First-principles data

When Sn2Pb2SeS3 (Cmmm, #65) ([001] axis strained uniaxially by -0.5%) is calculated with N12, the calculated band gap is 0.0 eV.